Computed values

An O atom (bonded to 4 In; 3.49 Å from the defect) at an O vacancy with one H 2.1 Å away (charge -1; as H on metal; the missing O was bonded to 3 In; the metals nearest to the vacant site are In at 1.7 Å, In at 1.8 Å, In at 2.2 Å, In at 3.6 Å and In at 3.9 Å) in amorphous In-Zn oxide (In:Zn = 5:1) was studied in LAK on r²SCAN geometries (remark: such values missed their lab check; a learned potential made the glass; the structure isn't a minimum in HSE06; metals trap two of the electrons, and in HSE06 such forms are almost never as stable as charge +1), where its ¹⁷O C_Q equals 2.79 MHz. Within r²SCAN, an O atom (bonded to 4 In; 2.77 Å from the defect) at an O vacancy holding one H (charge -1; as H on metal; the missing O was bonded to 3 In and 1 Zn; nearest metals In at 1.9 Å, In at 2.1 Å, In at 2.6 Å, Zn at 2.7 Å and In at 2.9 Å) in amorphous ternary oxide containing indium and zinc in a mole ratio of 2 to 1 (remark: such values missed their lab check; a learned potential made the glass; it may ionize in a larger cell; metals trap two of the electrons, and in HSE06 such forms are almost never as stable as charge +1) is found to have a ¹⁷O C_Q of -2.00 MHz and a η_Q of 0.36.